Computed values

1. Ga₂SeTe, 2D sheet: GGA-PBE lattice parameter a 3.981 angstrom, height difference Δz between the highest and lowest atoms 4.920 angstrom
2. Cl₄Hf₃N₄Zr (space group Cm, No. 8): optB88-vdW hole effective mass mh* harmonically averaged over directions 0.982 m_0
3. MoSeTe (space group R3m, No. 160): LDA volume 22 Å3/atom
4. In3Al2P5 (space group Cm), neutral Al vacancy (site 2 of 2), 30-atom cell: PBE+D3 (remark: doubtful: the moment doesn't fit the electron count, so bands are partly filled on this k-mesh) net magnetic moment of the simulation cell (spin only) 1.305 μ_B, highest spin magnetic moment among all atomic sites 0.435 μ_B
5. holmium bismuthide (space group Fm3̄m, No. 225), (001) facet, 6.3 Å film: r²SCAN WF 4.7 eV
6. antiferrodistortive STO, neutral Li at an interstitial site, 40-atom cell, from the pure elements: SevenNet-0 (machine-learned potential) energy of formation 0.8 eV
7. HfVN2 (space group Pmmn), (001) surface, 15.3 Å film: GGA-PBE WF 3.7 eV
8. beta-mercuric sulfide (space group F4̄3m, No. 216): GGA-PBEsol (remark: doubtful) longitudinal sound velocity vl (polycrystalline) 3.223 km s⁻¹, aggregate shear-wave velocity VS 1.349 km s⁻¹, Debye temperature derived from elastic moduli 154.3 K [experiment: HgS (cinnabar, P3121): longitudinal speed of sound 2.4 km/s, transverse speed of sound 1.27 km/s; HgS (phase not stated): Debye temperature 152 K (calorimetric, extrapolated to 0 K)]
9. InN₂Sc (space group P4/mmm, No. 123), (110) facet, 4.6 Å film: r²SCAN+SOC (remark: doubtful: it includes the strain energy of another functional's geometry) specific surface energy 1.1 J/m²
10. HfSi₄Zr₃ (space group Pm, No. 6): LDA formation energy from the elements -1.0 eV atom⁻¹
11. Co₂NiSi₆ (space group I4/mmm, No. 139), (101) facet, 3.7 Å film: GGA-PBE density of states N(E) averaged over approximately EF ± 0.2 eV 0.477 states/eV per atom
12. rutile titania (space group P4₂/mnm, No. 136): revPBE computed Eg 1.8 eV [experiment: band gap 3.0 eV (rutile)]